Computed values

1. bare Cu(111) versus amorphous HfO2 with 6.7 OH per nm², initial uptake of HfCl4 after the inhibitor iodoethane (100 Pa; a layer with a one-molecule gap in each cell wherever it stays), precursor at 10 Pa: transition-state theory on rev-vdW-DF2//r2SCAN+rVV10 (no better than guessing on published processes) (remark: this method missed its lab check on sticking probabilities; first steps on ideal surfaces, not a film's selectivity; one patch of a glass that a learned potential made; the limits are for a further step that takes 1 s or no time; this approach missed its lab check on selectivity; uptake on HfO2 may be too high) log10 uptake-rate ratio, Cu(111) over HfO2, at 150 °C (lower bound) -8.8, log10 uptake-rate ratio, Cu(111) over HfO2, at 250 °C (lower bound) -10.2, log10 uptake-rate ratio, Cu(111) over HfO2, at 350 °C (lower bound) -11.1, upper limit of the log10 uptake-rate ratio Cu(111)/HfO2 at 150 °C 0.0, upper limit of the log10 uptake-rate ratio Cu(111)/HfO2 at 250 °C 0.0, upper limit of the log10 uptake-rate ratio Cu(111)/HfO2 at 350 °C -0.1